Calculated properties

Crystal & Symmetry & Theory & Atomic volume [Å³ per atom] \\
\hline
Ag3Hg2In3Te8 & P-4 & HSE06 & 34.5 \\